First-principles data

Task: estimate the RPA@r²SCAN result for Hf2Mo2C3 in R-3m, No. 166.
Answer: E_form -0.29 eV/atom

Q: What does AM05 give for InGa5AsSb5 in P3m1, No. 156?
A: The E_form is -0.15 eV/atom.

Q: What does OFR2 give for Ti4MoGa in P4/mcc, No. 124?
A: The E_form is -0.06 eV/atom.

Task: estimate the BEEF-vdW result for C16H28N2O2Zn in C2, No. 5 (remark: doubtful: the cell isn't fully relaxed).
Answer: E_form -0.23 eV/atom

Q: What does PBEsol give for Sn3Mn3Se2Te4 in P3m1?
A: The E_form is 0.03 eV/atom.

Q: What does MS2 give for Ag2CdSnTeS2Se in Cm, No. 8 (remark: doubtful: it includes the strain energy of another functional's geometry)?
A: The E_form is -0.25 eV/atom.

Q: What does PBEsol give for Cu2CaGeTe4 in Ama2, No. 40?
A: The E_form is -0.30 eV/atom.

Task: estimate the r2SCAN result for Sr4Sb2Se in I4/mmm, No. 139.
Answer: E_form -1.39 eV/atom

Task: estimate the PBEsol result for MgZrIn in P4/nmm.
Answer: E_form -0.16 eV/atom

Q: What does PET-OMat-S (machine-learned potential) give for MoPt4Ni4 in I4/mmm, No. 139?
A: The E_form is -0.11 eV/atom.

Q: What does r2SCAN give for ScAuAg in P4/mmm, No. 123?
A: The E_form is -0.62 eV/atom.

Q: What does r2SCAN give for Ag4Au5Zn in P2/m, No. 10?
A: The E_form is -0.11 eV/atom.

Q: What does r2SCAN give for ordered Ge0.5Si0.5O2 in Cc, No. 9?
A: The E_form is -2.39 eV/atom.

Task: estimate the PBEsol result for LaLuP2 in R-3m.
Answer: E_form -1.55 eV/atom

Task: estimate the LDA result for Ti2Au2C in R-3m, No. 166.
Answer: E_form -0.62 eV/atom

Task: estimate the PBEsol result for Rb2HgSnSe4 in I-42m, No. 121.
Answer: E_form -0.72 eV/atom

Task: estimate the vdW-DF2 result for Pt3O8 in R-3, No. 148 (remark: doubtful: it includes the strain energy of another functional's geometry).
Answer: E_form -0.37 eV/atom

Q: What does r2SCAN give for Sr2PtGe in R3m?
A: The E_form is -0.79 eV/atom.

Task: estimate the LDA result for HfRhCuZn in I-4m2, No. 119 (remark: doubtful: it includes the strain energy of another functional's geometry).
Answer: E_form -0.43 eV/atom

Q: What does SevenNet-0 (machine-learned potential) give for Al5N2P2Sb in R3m, No. 160?
A: The E_form is -0.49 eV/atom.

Q: What does r2SCAN give for LaAuAl in C2/m, No. 12?
A: The E_form is -0.72 eV/atom.

Task: estimate the PET-OMat-S (machine-learned potential) result for AlMoN2 in P-3m1, No. 164.
Answer: E_form -0.76 eV/atom

Task: estimate the MACE-MPA-0 (machine-learned potential) result for La2Ni2Ag in Cmmm, No. 65.
Answer: E_form -0.37 eV/atom

Q: What does r2SCAN give for InGaAl8As4Sb6 in Pm?
A: The E_form is -0.34 eV/atom.